Calculated properties

DFT (r2SCAN) run on β-Al2Ca3N4 finished: shear elastic modulus = 75.8 GPa, E = 188 GPa, Poisson's ratio ν = 0.24, crystallographic density D_x = 3.21 g/cm³, K = 120 GPa, A^U = 0.48; vs experiment: Al2Ca3N4 (monoclinic, first polymorph): density = 3.097 g/cm³ (single crystal, calculated from X-ray cell)
DFT (r2SCAN) run on Sc2Si in #129 finished: shear elastic modulus = 59.5 GPa, E = 145 GPa, Poisson's ratio ν = 0.22, crystallographic density D_x = 3.22 g/cm³, K = 83.6 GPa, A^U = 0.39
DFT (r2SCAN) run on MgLa2C in #194 finished: shear elastic modulus = 12.1 GPa, E = 32.6 GPa, Poisson's ratio ν = 0.35, crystallographic density D_x = 4.69 g/cm³, K = 35.7 GPa, A^U = 1.8
DFT (r2SCAN) run on Zn2Ag5Y in #71 finished: shear elastic modulus = 21.7 GPa, E = 60.2 GPa, Poisson's ratio ν = 0.38, crystallographic density D_x = 8.42 g/cm³, K = 83.5 GPa, A^U = 4.1